An In atom (bonded to 6 O; 3.98 Å from the defect) at interstitial H (charge +1; as a hydroxyl; nearest metals Ga at 2.3 Å, In at 2.5 Å, Ga at 2.7 Å, Ga at 2.8 Å and In at 3.1 Å) in amorphous In-Ga oxide (In:Ga = 1:2) was studied in r2SCAN (remark: not checked against measurements; a learned potential made the glass; without the cell's charged background, about 0.2 eV higher per unit of positive charge; with the core hole its sign may differ), where its initial-state In 1s core-level binding energy shift relative to the In average in the defect-free film equals 0.10 eV and its ΔEB(In 1s, initial state) with respect to the same site in the defect-free cell equals 0.10 eV.
Within HSE06, an O vacancy with added NH near the interface of amorphous Al₂O₃ on amorphous In₃GaZn₂O₈ (a-In₃GaZn₂O₈ side of interface 1, d = 0.4 Å) (remark: one site in one model; this method missed its lab check) is found to have an isotropic HFCC (14N) of the atom with the largest spin population, charge state +1 of 28.6 MHz.
RuO4 adsorbed on clean (110) facet of W (A = 1.13 nm², P = 10 Pa) was studied in transition-state theory on rev-vdW-DF2//r²SCAN+rVV10 (remark: this method missed its lab check on desorption; a lower, reacted state exists), where its base-10 logarithm of the equilibrium fractional coverage of the intact adsorbate at 250 °C, without reactions equals 0.0.
zinc blende Al0.83Sc0.17N with Y on 2.08% of the cation sites (stress-free, one quasi-random Al39Sc8YN48 cell) was studied in LDA (remark: not checked against measurements), where its unit-cell parameter a equals 4.437 Å.